Rh$_{3}$S$_{8}$ (R$\bar{3}$, no. 148) / r²SCAN (remark: metallic, and in good metals electrons carry most of the heat) / Pugh's ductility index (B/G): 1.67 / speed of sound (longitudinal): 6.16 km/s / shear sound velocity: 3.55 km/s / mean sound velocity v$_{m}$: 3.94 km/s / T$_{D}$: 459 K / minimum lattice thermal conductivity: 1.1 W m⁻¹ K⁻¹
BaAu$_{6}$In$_{4}$ (P$\bar{6}$, no. 174) / r²SCAN (remark: metallic, and in good metals electrons carry most of the heat) / Pugh's ductility index (B/G): 4.23 / speed of sound (longitudinal): 2.89 km/s / shear sound velocity: 1.22 km/s / mean sound velocity v$_{m}$: 1.38 km/s / T$_{D}$: 146 K / minimum lattice thermal conductivity: 0.37 W m⁻¹ K⁻¹
K$_{2}$ThSnTe$_{4}$ (P2/m, no. 10) / r2SCAN+rVV10 / Pugh's ductility index (B/G): 1.71 / speed of sound (longitudinal): 3.15 km/s / shear sound velocity: 1.81 km/s / mean sound velocity v$_{m}$: 2.01 km/s / T$_{D}$: 179 K / minimum lattice thermal conductivity: 0.34 W m⁻¹ K⁻¹
YTiNi$_{2}$ (P4/mmm, no. 123) / r²SCAN (remark: metallic, and in good metals electrons carry most of the heat) / Pugh's ductility index (B/G): 2.68 / speed of sound (longitudinal): 5.23 km/s / shear sound velocity: 2.61 km/s / mean sound velocity v$_{m}$: 2.93 km/s / T$_{D}$: 346 K / minimum lattice thermal conductivity: 0.91 W m⁻¹ K⁻¹
Pd$_{6}$Au$_{5}$Zn (Cmmm, no. 65) / r²SCAN (remark: metallic, and in good metals electrons carry most of the heat) / Pugh's ductility index (B/G): 4.49 / speed of sound (longitudinal): 3.80 km/s / shear sound velocity: 1.58 km/s / mean sound velocity v$_{m}$: 1.78 km/s / T$_{D}$: 211 K / minimum lattice thermal conductivity: 0.61 W m⁻¹ K⁻¹
TiIr$_{4}$Zn$_{2}$In (P4/mmm, no. 123) / r²SCAN (remark: metallic, and in good metals electrons carry most of the heat) / Pugh's ductility index (B/G): 2.34 / speed of sound (longitudinal): 4.88 km/s / shear sound velocity: 2.55 km/s / mean sound velocity v$_{m}$: 2.85 km/s / T$_{D}$: 347 K / minimum lattice thermal conductivity: 0.93 W m⁻¹ K⁻¹
gallium antimonide (R$\bar{3}$m, no. 166) / r2SCAN+rVV10 / Pugh's ductility index (B/G): 1.64 / speed of sound (longitudinal): 4.19 km/s / shear sound velocity: 2.43 km/s / mean sound velocity v$_{m}$: 2.69 km/s / T$_{D}$: 262 K / minimum lattice thermal conductivity: 0.54 W m⁻¹ K⁻¹ [experimental value: GaSb (F-43m): longitudinal speed of sound 4.26 km/s (298 K), transverse speed of sound 2.52 km/s; GaSb (sphalerite, F-43m): Debye temperature 265.5 K (from elastic constants, from elastic moduli, at 0 K)]
ZrMnAu$_{6}$ (C2/m, no. 12) / r²SCAN (remark: metallic, and in good metals electrons carry most of the heat) / Pugh's ductility index (B/G): 4.12 / speed of sound (longitudinal): 3.54 km/s / shear sound velocity: 1.52 km/s / mean sound velocity v$_{m}$: 1.71 km/s / T$_{D}$: 196 K / minimum lattice thermal conductivity: 0.54 W m⁻¹ K⁻¹
HoNiGe (Pnma, no. 62) / r²SCAN (remark: metallic, and in good metals electrons carry most of the heat) / Pugh's ductility index (B/G): 1.79 / speed of sound (longitudinal): 4.64 km/s / shear sound velocity: 2.62 km/s / mean sound velocity v$_{m}$: 2.92 km/s / T$_{D}$: 336 K / minimum lattice thermal conductivity: 0.82 W m⁻¹ K⁻¹
Hf$_{4}$CuGe$_{4}$ (C2/m, no. 12) / r²SCAN (remark: metallic, and in good metals electrons carry most of the heat) / Pugh's ductility index (B/G): 1.84 / speed of sound (longitudinal): 4.68 km/s / shear sound velocity: 2.63 km/s / mean sound velocity v$_{m}$: 2.93 km/s / T$_{D}$: 336 K / minimum lattice thermal conductivity: 0.82 W m⁻¹ K⁻¹
WMo$_{3}$B$_{4}$ (Imm2, no. 44) / r²SCAN (remark: metallic, and in good metals electrons carry most of the heat) / Pugh's ductility index (B/G): 1.53 / speed of sound (longitudinal): 7.76 km/s / shear sound velocity: 4.59 km/s / mean sound velocity v$_{m}$: 5.08 km/s / T$_{D}$: 695 K / minimum lattice thermal conductivity: 2.0 W m⁻¹ K⁻¹
Ni$_{2}$Ru (C2/m, no. 12) / r²SCAN (remark: metallic, and in good metals electrons carry most of the heat) / Pugh's ductility index (B/G): 2.11 / speed of sound (longitudinal): 6.19 km/s / shear sound velocity: 3.34 km/s / mean sound velocity v$_{m}$: 3.73 km/s / T$_{D}$: 490 K / minimum lattice thermal conductivity: 1.4 W m⁻¹ K⁻¹
KCuS (Pnma) / r2SCAN+rVV10 / Pugh's ductility index (B/G): 4.53 / speed of sound (longitudinal): 3.18 km/s / shear sound velocity: 1.31 km/s / mean sound velocity v$_{m}$: 1.49 km/s / T$_{D}$: 145 K / minimum lattice thermal conductivity: 0.35 W m⁻¹ K⁻¹
Cu3Se2S (Cmcm) / r²SCAN (remark: metallic, and in good metals electrons carry most of the heat) / Pugh's ductility index (B/G): 3.28 / speed of sound (longitudinal): 4.38 km/s / shear sound velocity: 2.04 km/s / mean sound velocity v$_{m}$: 2.29 km/s / T$_{D}$: 258 K / minimum lattice thermal conductivity: 0.67 W m⁻¹ K⁻¹
magnesium cobalt pyrophosphate (P$\bar{1}$, no. 2) / r2SCAN+U / Pugh's ductility index (B/G): 1.97 / speed of sound (longitudinal): 7.42 km/s / shear sound velocity: 4.08 km/s / mean sound velocity v$_{m}$: 4.55 km/s / T$_{D}$: 611 K / minimum lattice thermal conductivity: 1.8 W m⁻¹ K⁻¹
Rb$_{2}$LiVS$_{4}$ (Fddd, no. 70) / r2SCAN+rVV10 / Pugh's ductility index (B/G): 1.92 / speed of sound (longitudinal): 3.39 km/s / shear sound velocity: 1.88 km/s / mean sound velocity v$_{m}$: 2.09 km/s / T$_{D}$: 208 K / minimum lattice thermal conductivity: 0.44 W m⁻¹ K⁻¹
NdCrB$_{4}$ (Pbam, no. 55) / r²SCAN (remark: metallic, and in good metals electrons carry most of the heat) / Pugh's ductility index (B/G): 1.01 / speed of sound (longitudinal): 8.40 km/s / shear sound velocity: 5.48 km/s / mean sound velocity v$_{m}$: 6.01 km/s / T$_{D}$: 816 K / minimum lattice thermal conductivity: 2.2 W m⁻¹ K⁻¹
Nb$_{5}$RhIr$_{4}$ (P4/mmm, no. 123) / r²SCAN (remark: metallic, and in good metals electrons carry most of the heat) / Pugh's ductility index (B/G): 2.58 / speed of sound (longitudinal): 5.37 km/s / shear sound velocity: 2.72 km/s / mean sound velocity v$_{m}$: 3.04 km/s / T$_{D}$: 361 K / minimum lattice thermal conductivity: 0.95 W m⁻¹ K⁻¹
CuAg$_{2}$Ga$_{8}$ (Immm, no. 71) / r²SCAN (remark: metallic, and in good metals electrons carry most of the heat) / Pugh's ductility index (B/G): 3.80 / speed of sound (longitudinal): 3.55 km/s / shear sound velocity: 1.57 km/s / mean sound velocity v$_{m}$: 1.77 km/s / T$_{D}$: 202 K / minimum lattice thermal conductivity: 0.55 W m⁻¹ K⁻¹
Ti$_{6}$NiAl$_{2}$ (P$\bar{6}$2m, no. 189) / r²SCAN (remark: metallic, and in good metals electrons carry most of the heat) / Pugh's ductility index (B/G): 1.77 / speed of sound (longitudinal): 7.07 km/s / shear sound velocity: 4.01 km/s / mean sound velocity v$_{m}$: 4.46 km/s / T$_{D}$: 526 K / minimum lattice thermal conductivity: 1.3 W m⁻¹ K⁻¹
MnCo$_{2}$Pt$_{8}$ (C2/m, no. 12) / r²SCAN (remark: metallic, and in good metals electrons carry most of the heat) / Pugh's ductility index (B/G): 2.74 / speed of sound (longitudinal): 4.33 km/s / shear sound velocity: 2.15 km/s / mean sound velocity v$_{m}$: 2.41 km/s / T$_{D}$: 293 K / minimum lattice thermal conductivity: 0.80 W m⁻¹ K⁻¹
NbNiB$_{2}$ (Pnma, no. 62) / r²SCAN (remark: metallic, and in good metals electrons carry most of the heat) / Pugh's ductility index (B/G): 1.52 / speed of sound (longitudinal): 8.44 km/s / shear sound velocity: 5.00 km/s / mean sound velocity v$_{m}$: 5.54 km/s / T$_{D}$: 777 K / minimum lattice thermal conductivity: 2.3 W m⁻¹ K⁻¹
In$_{2}$SnO$_{5}$ (Pnma, no. 62) / r²SCAN / Pugh's ductility index (B/G): 2.76 / speed of sound (longitudinal): 6.11 km/s / shear sound velocity: 3.02 km/s / mean sound velocity v$_{m}$: 3.39 km/s / T$_{D}$: 434 K / minimum lattice thermal conductivity: 1.2 W m⁻¹ K⁻¹
Mn$_{3}$Te$_{4}$ (C2/m, no. 12) / r²SCAN (remark: metallic, and in good metals electrons carry most of the heat) / Pugh's ductility index (B/G): 2.84 / speed of sound (longitudinal): 3.34 km/s / shear sound velocity: 1.64 km/s / mean sound velocity v$_{m}$: 1.84 km/s / T$_{D}$: 184 K / minimum lattice thermal conductivity: 0.42 W m⁻¹ K⁻¹